Computed values

According to PET-OMat-S (machine-learned potential), GeSiCSn (P3m1) has a formation enthalpy of 0.46 eV per atom.